First-principles data

Within MEAM (force field), Fe3Mn (P4/mmm) is found to have a relative total energy (P2/m phase taken as zero) of 7.93 meV/atom.